DFT results

formula  space group  functional  formation enthalpy [eV atom⁻¹]
LiMg4Be6AlH24  Cm  r2SCAN meta-GGA  -0.11
K8FeW3O16  P2/m  r2SCAN+U  -2.08
CaB2C2  I4/mcm  HSE06 hybrid DFT  -0.35
Ca7TiN6  Ibam  r2SCAN meta-GGA  -1.18
Pd15Se2  P-4m2  r2SCAN+rVV10  -0.06
TaMoCN  Pmm2  r2SCAN meta-GGA  -0.74
Gd3Lu5Sc2H10O10  P-4m2  HSE06 hybrid DFT  -2.31
K2HgB3CN2  C2  r2SCAN+rVV10  -0.72
LiBC  P-6m2  r2SCAN meta-GGA  -0.43
Li4MgZn2S5  P-4m2  r2SCAN meta-GGA  -1.34
Cu16Cd8GeSi8Te7S24  Cm  r2SCANh  -0.52
CuGaAlO3(OH)  Pmn21  r2SCAN+D4  -2.01
TlBi15O8F32  P1  r2SCAN+rVV10  -2.36
In2AsSe  P4/mmm  r2SCAN meta-GGA  -0.41
Y5TaN6  C2/m  GGA-PBEsol  -1.77
Sc3CO2  C2/m  r2SCAN meta-GGA  -2.56
Hg2Al2Hf9N6  P-3m1  r2SCAN meta-GGA  -1.31
Sr3C14O3  P-1  r2SCAN+rVV10  -0.83
FeCo  Fd-3m  r2SCAN meta-GGA  -0.10
Zr2Mo3C5  P-6m2  r2SCAN meta-GGA  -0.47
ZrPd2  P6222  r2SCAN+rVV10  -0.73
NbMo3B4  Cm  r2SCAN meta-GGA  -0.60
Cu2CdGe3S8  P-4  r2SCAN meta-GGA  -0.44
CaSnS2  R-3m  HSE06+D3  -1.41